Calculated properties

Formula, Space group, System, Theory, Remark, Result
Cu3SbS4, No. 160, at 1.5 GPa, PBE+D3(BJ), -, D(E) averaged from about 0.2 eV below to about 0.2 eV above E_F 0.630 states/eV per atom
Sn2Cu3Ni3, No. 25, at 6 GPa, PBE, -, D(E) averaged from about 0.2 eV below to about 0.2 eV above E_F 0.510 states/eV per atom
WNbSSe3, No. 156, "(0001) biaxial strain, ε = +2%", GFN1-xTB (tight binding), -, D(E) averaged from about 0.2 eV below to about 0.2 eV above E_F 0.820 states/eV per atom; E_strained − E_unstrained 7.378 meV/atom; average in-plane stress (tensile positive) 3.078 GPa
ReNb2S6, -, freestanding sheet, AM05, -, D(E) averaged from about 0.2 eV below to about 0.2 eV above E_F 0.382 states/eV per atom
CuAl2, No. 164, -, PBEsol, -, D(E) averaged from about 0.2 eV below to about 0.2 eV above E_F 0.244 states/eV per atom; average Fermi velocity 10.07 10⁵ m/s
Zr3VC4, Pm-3m, +2% biaxial strain in the (110) plane, PBE, -, D(E) averaged from about 0.2 eV below to about 0.2 eV above E_F 0.368 states/eV per atom
ordered Pt2Ge0.5Sn0.5, No. 187, -, PBEsol, -, D(E) averaged from about 0.2 eV below to about 0.2 eV above E_F 0.534 states/eV per atom
Pb2SiGe3, Cm, +3.6% uniaxial strain along [001], rSCAN, -, D(E) averaged from about 0.2 eV below to about 0.2 eV above E_F 0.087 states/eV per atom
Cu3Te2, P4mm, +4.5% biaxial strain in the (001) plane, PBEsol, -, D(E) averaged from about 0.2 eV below to about 0.2 eV above E_F 0.464 states/eV per atom; E_strained − E_unstrained 20.96 meV/atom; average in-plane stress (tensile positive) 3.698 GPa
NiCoHfSi2, No. 119, -, PBEsol, -, D(E) averaged from about 0.2 eV below to about 0.2 eV above E_F 0.712 states/eV per atom; spin polarization around the Fermi energy 3.56 %; largest atomic spin magnetic moment 0.328 μ_B
breithauptite (NiSb), -, -, r2SCAN, -, D(E) averaged from about 0.2 eV below to about 0.2 eV above E_F 0.452 states/eV per atom; average Fermi velocity 6.589 10⁵ m/s
BiGaPd4Y4, No. 83, -, AM05, doubtful, D(E) averaged from about 0.2 eV below to about 0.2 eV above E_F 0.580 states/eV per atom
HfTiPTe2, -, freestanding sheet, rev-vdW-DF2, -, D(E) averaged from about 0.2 eV below to about 0.2 eV above E_F 0.421 states/eV per atom
HfMo2Si2, I4/mmm, on the lattice of HfNi2Si2, PBE, -, D(E) averaged from about 0.2 eV below to about 0.2 eV above E_F 0.801 states/eV per atom; isotropically averaged Drude plasma energy 5.832 eV; basal-plane Drude plasma energy ħω_p 5.982 eV; intraband plasma frequency ω_p (E ∥ c) 5.519 eV; ρ × λ (directional average) 7.372 10⁻¹⁶ Ω m²; in-plane ρλ product 6.622 10⁻¹⁶ Ω m²
LaI2, -, freestanding sheet, PBEsol, -, D(E) averaged from about 0.2 eV below to about 0.2 eV above E_F 0.362 states/eV per atom
WNi, No. 166, in the unit cell of NiFe, PBEsol, -, D(E) averaged from about 0.2 eV below to about 0.2 eV above E_F 0.847 states/eV per atom; average Fermi velocity 5.368 10⁵ m/s; largest atomic spin magnetic moment 0.000 μ_B
ζ′-SnAu5, -, "(0001) biaxial strain, ε = +1.5%", PBE, -, D(E) averaged from about 0.2 eV below to about 0.2 eV above E_F 0.308 states/eV per atom
TaWN2, P3m1, "+2% uniaxial strain along [0001], other dimensions held", r2SCAN, -, D(E) averaged from about 0.2 eV below to about 0.2 eV above E_F 0.785 states/eV per atom; average Fermi velocity 2.547 10⁵ m/s; E_strained − E_unstrained 8.554 meV/atom; applied uniaxial stress (σ > 0 for tension) 10.97 GPa
Ge5C, P3m1, -, LDA, doubtful, D(E) averaged from about 0.2 eV below to about 0.2 eV above E_F 0.078 states/eV per atom
RhNiMo6, No. 200, "(110) biaxial strain, ε = +2%", PBE, -, D(E) averaged from about 0.2 eV below to about 0.2 eV above E_F 1.278 states/eV per atom; E_strained − E_unstrained 12.96 meV/atom; average in-plane stress (tensile positive) 6.935 GPa
ordered W0.75Mo0.25N, No. 156, -, WC, -, D(E) averaged from about 0.2 eV below to about 0.2 eV above E_F 0.658 states/eV per atom
GaAg6Sb, No. 25, "ε_[100] = -2.25%, uniaxial", PBE+D4, -, D(E) averaged from about 0.2 eV below to about 0.2 eV above E_F 0.295 states/eV per atom
Ti2TaVSi4, Pmm2, +1% biaxial strain in the (001) plane, PBE, -, D(E) averaged from about 0.2 eV below to about 0.2 eV above E_F 0.509 states/eV per atom
TiTaNbC3, I4mm, -, RPBE, -, D(E) averaged from about 0.2 eV below to about 0.2 eV above E_F 0.343 states/eV per atom